First-principles data

crystal  symmetry  functional  remark  result  experimental value
double perovskite ReInSr2O6  -  PBEsol  without LO-TO splitting  highest phonon wavenumber at q = 0 (without LO–TO splitting) 745 cm-1  -
nickel(II) selenide (NiSe)  P42/mnm  r2SCAN  -  lattice parameter a 6.422 Å; c 3.638 Å; volumetric mass density 6.094 g/cm3; avg. NN distance rNN 2.282 Å; minimum distance between any two atoms 2.282 Å  NiSe (phase not stated): density 7.2 g/cm³ (300 K)